* Sr2Zn4AlGe3 (space group P-4m2): DFT (r2SCAN) calculated energy band gap 0.00 eV
* Sr3In2As4 (space group C2/c): r²SCAN+rVV10 Pugh ratio (K/G) 1.79, P-wave velocity V_P 3.98 km/s, v_t 2.25 km/s, mean sound velocity v_m 2.50 km/s, Debye temperature T_D 243 K, lower limit of lattice thermal conductivity 0.50 W/(m K)
* Y8Si3Te3S (space group R-3m): r²SCAN+rVV10 occupation n_4d per Y atom 2.0, normalized first moment of the occupied Y 4d projected density of states about E_F -2.59 eV, occupation n_3p per Si atom 3.3, normalized first moment of the occupied Si 3p projected density of states about E_F -1.83 eV, occupation n_5s per Te atom 1.6, normalized first moment of the occupied Te 5s projected density of states about E_F -12.25 eV
* Ba8Ag3Au2 (space group Cmmm): DFT (r2SCAN) volume per atom 40.1 Å^3/atom
* Ba4PbO5 (space group I4): DFT (r2SCAN) ΔE_hull 33 meV/atom, energy of cohesion 4.98 eV atom⁻¹, calculated density 6.73 g/cm³, energy of formation including the spin-orbit interaction -2.440 eV atom⁻¹
* Pd5AgP (space group P4/mmm): DFT (r2SCAN) (remark: metallic, and in good metals electrons carry most of the heat) electronic thermal conductivity κ_e at 300 K estimated using the Wiedemann-Franz law 76 W/(m K), Pugh ratio (K/G) 3.37, P-wave velocity V_P 4.71 km/s, v_t 2.17 km/s, mean sound velocity v_m 2.45 km/s, Debye temperature T_D 294 K, lower limit of lattice thermal conductivity 0.82 W/(m K)
* Zr3Ti3GaSb2 (space group P-62m): DFT (r2SCAN) modulus of elasticity in shear 70.3 GPa, Young's modulus 177 GPa, negative ratio of transverse to axial strain 0.26, calculated density 6.77 g/cm³, bulk modulus B 123 GPa, universal anisotropy 0.16
* Ta8Rh (space group I4/mmm): DFT (r2SCAN) N(E_F) 0.81 per eV per atom
* Ca2Pt2Ga (space group Immm): DFT (r2SCAN) ε_2^inter(0.5 eV) 71, ε_2^inter(0.75 eV) 42, ε_2^inter(1 eV) 18, ε_2^inter(1.25 eV) 13, ε_2^inter(1.5 eV) 10, ε_2^inter(2 eV) 7.5
* NaInGeS4 (space group Cmcm): r²SCAN+rVV10 volume per atom 23.8 Å^3/atom
* LaMgZnIn2 (space group I-4m2): DFT (r2SCAN) intraband plasma frequency 3.70 eV, root-mean-square Fermi velocity 6.78 ×10⁵ m/s, interconnect figure of merit ρλ 26.8 ×10⁻¹⁶ Ω m², ω_p,min 2.80 eV, highest plasma frequency ω_p in any direction 4.08 eV, resistivity–mean free path product along the best axis 23.9 ×10⁻¹⁶ Ω m²
* Ca2Pd (space group I4/mcm): DFT (r2SCAN) mean atoms-in-molecules (AIM) basin volume for Ca 18.6 Å^3, mean atoms-in-molecules (AIM) basin volume for Pd 41.9 Å^3
* ZrTiTe4 (space group P2/m): r²SCAN+rVV10 occupation n_4d per Zr atom 2.9, occupation n_3d per Ti atom 2.8, normalized first moment of the occupied Ti 3d projected density of states about E_F -2.39 eV, occupation n_5s per Te atom 1.8, normalized first moment of the occupied Te 5s projected density of states about E_F -11.16 eV, occupation n_5p per Te atom 4.4
* Ti10Ge6C (space group P-31m): DFT (r2SCAN) resistivity–mean free path product along the worst axis 40.0 ×10⁻¹⁶ Ω m²
* Sc3ZrBi4 (space group Cmmm): r²SCAN+rVV10 average net Bader charge per Sc atom 1.53 e, average net Bader charge per Zr atom 1.50 e, average net Bader charge per Bi atom -1.52 e
* PaV3O6 (space group R3): r²SCAN+U volume per atom 11.7 Å^3/atom
* HfCrIn5 (space group P4/mmm): DFT (r2SCAN) net spin moment 0.00 Bohr magnetons per atom
* Sr3AuSn3 (space group C2/m): DFT (r2SCAN) C46 2.0 GPa
* Eu(SO4)Cl (space group P21/c), 151Eu Mössbauer spectrum: DFT (r2SCAN) Eu Mössbauer isomer shift with respect to EuF3 -1.4 mm/s
* Zr6SiTe2 (space group P-62m): DFT (r2SCAN) total spin moment M_spin with spin–orbit coupling (SOC) 0.82 μB per formula unit
* Cr2MnRu (space group P4mm): DFT (r2SCAN) Ru quadrupolar coupling constant C_Q (absolute value) 41.9 MHz, highest zero-field quadrupole resonance frequency of the Ru nuclei 12.6 MHz
* Rb3BiPu3Se8 (space group C2/m): r²SCAN+rVV10 net spin moment 0.93 Bohr magnetons per atom
* Li2AgVS4 (space group P-42m): r²SCAN + SOC energy separation of the spin-split valence bands 0.00 meV, conduction-band spin splitting Δ_c 0.00 meV
* CrPd4PtP (space group P4/mmm): DFT (r2SCAN) calculated band gap including spin-orbit coupling 0.00 eV
* La3YCo (space group C2/m): DFT (r2SCAN) orbital-resolved DOS at E_F for La 5d (eV⁻¹ per La atom) 0.96, orbital-resolved DOS at E_F for La 4f (eV⁻¹ per La atom) 0.11, orbital-resolved DOS at E_F for Y 4d (eV⁻¹ per Y atom) 0.81, orbital-resolved DOS at E_F for Co 3d (eV⁻¹ per Co atom) 0.40
* Ag2Co3F8 (space group C2/m): r²SCAN+U average net Bader charge per Ag atom 0.79 e, average net Bader charge per Co atom 1.53 e, average net Bader charge per F atom -0.77 e
* C12H10CuIN4 (space group P-1): r²SCAN+rVV10 minimum carbon–hydrogen bond distance d_min 1.08 angstrom, minimum carbon–nitrogen bond distance d_min 1.32 angstrom, shortest C–C distance 1.36 angstrom, minimum copper–nitrogen bond distance d_min 1.90 angstrom, minimum copper–iodine bond distance d_min 2.64 angstrom
* BaNpO2(PO4)·H2O (space group P21/c): r²SCAN shifted to the HSE06 gap photon energy at which the direct absorption coefficient reaches 1 μm⁻¹ 4.16 eV, calculated absorption onset relative to the band gap 0.07 eV, photon energy at which the direct absorption coefficient reaches 10 μm⁻¹ 6.32 eV, direct contribution to the absorption coefficient at 589 nm 0.00 per μm, ideal solar cell efficiency for a 0.5 μm thick absorber with direct absorption only 0.0 %
* PbYGaCl6 (space group P42nm): r²SCAN+rVV10 valence-band separation E_v1 − E_v2 0.09 eV
* Sr2Cr(CO3)F5 (space group P21/c): r²SCAN+U opposite-spin valence band edge below the VBM 0.27 eV, fully spin-polarised energy range at the bottom of the conduction band 0.68 eV
* CoAg3Zn4 (space group P4/mmm): DFT (r2SCAN) volume per atom 14.7 Å^3/atom
* Na2MnGeCl6 (space group R3): r²SCAN+U electron band mass 2.00 m_e